amorphous gallium zinc oxide with an atomic Ga:Zn ratio of 5:1, O atom (neighbours Ga at 1.91 Å (which has 5 O), Zn at 1.92 Å (5 O), Ga at 2.07 Å (5 O), Zn at 2.13 Å (5 O); 3.68 Å from the defect) at an O vacancy (charge 0; the missing O was bonded to 3 Ga; nearest metals Ga at 1.6 Å, Ga at 1.7 Å, Ga at 2.1 Å, Zn at 2.8 Å and Ga at 3.0 Å); r2SCAN ΔSCF (remark: not checked against measurements; a learned potential made the glass); E_B(O 1s) − ⟨E_B(O 1s, defect-free film)⟩ -1.16 eV
rutile germania (P42/mnm, no. 136), N(O)-N(O) pair, charge -1, spin 1/2, about C1 symmetry, nucleus: O with 3 Ge at 1.86 to 2.00 Å, 2.68 Å from the atom with the most spin; r2SCAN on HSE06 geometries (remark: in a test radical the isotropic part was over 25% off the all-electron value); ¹⁷O hyperfine coupling (A_xx + A_yy + A_zz)/3 -3.18 MHz; anisotropic ¹⁷O hyperfine coupling constant b (A∥ = a + 2b) -2.86 MHz
interstitial Ni in amorphous SiBCN containing 8% H, q = +2, E_F = E_g/2 above the VBM, average of the lowest-energy sites of all cells; PBEsol on r2SCAN geometries (remark: not checked against measurements; the glass is a bond-switching model; the guest binds to a flaw of the glass in some cells; an electronic state is unsure; the glass settled further in some cells; this method may prefer other sites); formation energy in the Ni-rich limit (bulk Ni reference) 1.07 eV; dissolution energy with respect to a free Ni atom -4.39 eV
OH-terminated amorphous Al2O3 (7.2 OH nm⁻²), Si atom (bonded to 2 H and 2 N) of intact adsorbed SiH2(NEt2)2, adsorbed at a surface density of 0.45 × 10¹⁴ per cm²; r2SCAN ΔSCF on r2SCAN+rVV10 geometries (remark: its lab check passed, but had no case like this; one small patch, and a learned potential made the glass; the surface is metastable, as it has a lower form); Si 2p3/2 core-level binding energy (CLBE, from the surface's pre-adsorption vacuum level, aligned to one measured peak) 106.43 eV
(001)-oriented polar orthorhombic ZrO2 (space group Pca2_1) between short-circuited titanium-terminated TiN(111) electrodes, 8 cation planes thick, rock-salt TiN strained to fit the film, abrupt single-domain model, polarization counted from cubic fluorite, with 1/2 N added for each outermost cation at its top interface, polarized away from the top interface; PBEsol with a finer k-mesh on r2SCAN+rVV10 geometries (remark: not checked against measurements; includes any change in the interface's reconstruction); ΔE vs. the stoichiometric interface (ref. N2, 0 K, uncorrected) -3.43 eV per N added
diffusion of P along the Ir(111)–α-quartz SiO2(0001) coincidence boundary, SiO2 being O-terminated, commensurate 13:4 interface supercell, rotated 13.9°, SiO2 strained -0.4%/-0.4%; DFT-PBEsol (remark: the same calculation in r2SCAN missed its lab check; an idealized interface; metastable, as the host can rebuild around the defect); total activation energy for diffusion along [-101] 1.50 eV; total activation energy for diffusion along [1-21] 1.50 eV; activation energy difference relative to bulk diffusion, along the easiest direction -1.09 eV; activation energy of the triple product sδD_gb minus that of bulk diffusion (easiest direction) -4.55 eV
amorphous gallium zinc oxide with an atomic Ga:Zn ratio of 2:1, 17 O atoms (those within 4 Å of the defect) at an O vacancy with one H 2.6 Å away (charge -1; as H on metal; the missing O was bonded to 3 Ga; the metals nearest to the vacant site are Ga at 1.4 Å, Ga at 1.6 Å, Ga at 2.2 Å, Ga at 3.4 Å and Zn at 3.4 Å); DFT-r2SCAN (remark: not checked against measurements; a learned potential made the glass; metals trap two of the electrons; without the cell's charged background, about 0.2 eV higher per unit of positive charge); average initial-state O 1s BE shift vs. the same atoms in the defect-free cell -0.25 eV
A-lanthana, Sc(La) center, total magnetic moment 1 μB for q = +1 and 0 μB for q = 0; DD-r2SCAN (remark: the host also self-traps holes; such barriers missed their lab check, and real ones can be far lower); Marcus barrier for hole capture in charge state 0 0.00 eV
bare Mo(110), surface Mo atom (bonded to 10 Mo, and to 2 O and C of the adsorbate; 0.2 Å above the adsorbate-free surface's top heavy atom) beside the adsorbed product of the step CCTBA → CO* + C11H10Co2O5* (CCTBA dissociates at its Co-C bond), coverage 0.89 per nm²; r2SCAN on r2SCAN+rVV10 geometries (remark: the product may have lower forms); ground-state Bader charge of Mo 0.51 e; net Bader charge of the core-ionized molybdenum atom, core-hole charge included 0.08 e
amorphous mixed oxide of indium, gallium and zinc in the atomic proportions 1:3:6, Zn atom (neighbours O at 1.94, 1.97, 1.98, 2.16 and 2.37 Å; nearest metal Zn at 2.91 Å; 4.36 Å from the defect) at an O vacancy holding one H (charge 0; as H on metal; the missing O was bonded to 1 In, 1 Ga and 2 Zn; nearest metals Ga at 1.9 Å, Zn at 2.0 Å, Zn at 2.3 Å, In at 2.8 Å and Ga at 3.6 Å); LAK on r2SCAN geometries (remark: not checked against measurements; a learned potential made the glass; it may ionize in a larger cell; the isotropic part lacks core polarization; this form is never the stable one in HSE06); isotropic value of the ⁶⁷Zn hyperfine A tensor 22.3 MHz; smallest-magnitude principal value of the ⁶⁷Zn hyperfine tensor 21.0 MHz; intermediate-magnitude ⁶⁷Zn A-tensor principal component 21.3 MHz; ⁶⁷Zn hyperfine principal value (largest in magnitude) 24.5 MHz
Si2Cl6 on amorphous HfO2 with fluorine at 6.7 per nm², coverage 0.84 per nm², reacted: split into Si2FCl5 (with F from the surface, on Hf) and Cl (on Hf), 1 Si-Cl bond opened; rev-vdW-DF2//r2SCAN+rVV10 (remark: not checked against measurements; one small patch, and a learned potential made the glass; the surface is metastable, as it has a lower form; other products may be lower); reactive adsorption energy from the gas (negative if exothermic) -0.91 eV
GaAs (F-43m), interstitial H at the perfect screw dislocation, Burgers vector 1/2⟨110⟩, line along ⟨110⟩, core structure: glide set, reconstructed with a double period, one defect per 16.0 Å of line; DFT-r2SCAN (remark: this method missed its lab check in Si); binding energy to the dislocation (positive = attractive) at a Fermi level 0.14 eV above the VBM 1.35 eV; binding energy to the dislocation (positive = attractive) at a Fermi level 0.79 eV above the VBM 1.56 eV